Calculated properties

Ti2CrCo (Fm-3m), neutral chromium on the cobalt site, 32-atom cell / GGA-PBEsol / density of states N(E) averaged over approximately E_F ± 0.4 eV 1.112 states/eV per atom / spin polarization around the Fermi energy 5.15 % / total spin magnetic moment of the cell 0.471 μB / largest local spin magnetic moment μ_spin 1.025 μB